Calculated properties

Formula	Case	Theory	Remark	Work function of the bare surface [eV]
bare Al(111)	ordered monolayer of the carboxylic acid C13H26O2 (R-COOH → RCOO* + ½ H2, R = dodecyl), 4.15 molecules per nm², 2 per cell	optB88-vdW on rev-vdW-DF2 geometries	not checked against measurements; noisy by about 0.05 eV	4.21
bare (111)-oriented iridium surface	ordered monolayer of the carboxylic acid C12H24O2 (R-COOH → RCOO* + ½ H2, R = undecyl), molecules packed at 5.24 per nm², 1 to a cell	BEEF-vdW on rev-vdW-DF2 geometries	not checked against measurements	5.72
bare Au(111)	ordered monolayer of the phosphonic acid C18H39O3P (R-PO(OH)2 → RPO3* + H2, R = octadecyl), 4.58 molecules per nm², 1 per cell	optB88-vdW on rev-vdW-DF2 geometries	not checked against measurements; noisy by about 0.05 eV; without the herringbone reconstruction	5.46